We ran B2GP-PLYP-D3(BJ)//ωB97X-D3(BJ) on the gas-phase dissociation InMe(NH2)2 → InMe(NH2) + NH2 (remark: not checked against measurements) and found that its bond dissociation energy at 0 K is 3.11 eV.

When Pd substituting for Ni (PdNi) in MnP-type NiSi is calculated with DFT-PBEsol (remark: not checked against measurements), the relaxation volume ΔV<sub>rel</sub> is 6.1 Å3, the rate of change of formation energy with (001) in-plane biaxial tensile strain is -66 meV/% and the formation energy change per unit tensile strain under [100] uniaxial stress is -29 meV/%.

We ran DFT-HSE06 on N on O's site in amorphous InGaZnO4 (mean over 3 sites with 3 In + 1 Ga around the replaced O) (remark: a learned potential made the glass; not checked against measurements, and a related check on crystals missed) and found that its charge-state transition level (+/-) referenced to the VBM is 1.53 eV.

We ran BEEF-vdW on rev-vdW-DF2 geometries on an ordered monolayer of the sulfonic acid C4H10O3S (R-SO3H → RSO3* + H*, R = butyl, H* on a surface anion) on pristine m-HfO<sub>2</sub>(-111) (2.29 molecules per nm², 1 per cell) (remark: not checked against measurements) and found that its monolayer formation energy per molecule from the uncoated substrate and the vapor (negative values favorable) is -2.93 eV.

When (N,N'-diisopropylacetamidinato)copper dimer adsorbed on α-cristobalite SiO2(101) with 4.9 single silanols per nm² (coverage 0.61 per nm², intact) is calculated with r2SCAN+rVV10, the surface preparation energy (distortion to the adsorption geometry) is 0.26 eV, the ΔE<sub>def</sub> of the adsorbate is 0.16 eV, the interaction energy of the strained adsorbate and surface in the distortion/interaction analysis is -2.01 eV and the change in nonlocal dispersion energy on adsorption is -0.89 eV.

When the reaction GeF(NH<sub>2</sub>)(g) + e⁻ → GeF(g) + NH<sub>2</sub>⁻(g) is calculated with ωB97M-V//ωB97X-D3(BJ) (remark: not checked against measurements), the thermochemical threshold E<sub>th</sub>(0 K) is 3.19 eV.

When H_O (one H on an O site) in amorphous In-Ga-Zn oxide with In:Ga:Zn = 4:2:3 (Fermi level at the conduction band minimum, against ½O2 and ½H2) is calculated with DFT-r2SCAN (remark: a learned potential made the glass; not checked against measurements; some of its traps are shallow in r2SCAN, and may ionise in a larger cell), the SD of E<sub>form</sub> over sites (charge state -1) is 0.46 eV.

When the (1 1 -2 10) free surface of hexagonal Co in P6<sub>3</sub>/mmc (unreconstructed, vicinal to (0001)) is calculated with DFT-PBEsol (remark: not checked against measurements), the surface energy is 2.94 J m⁻².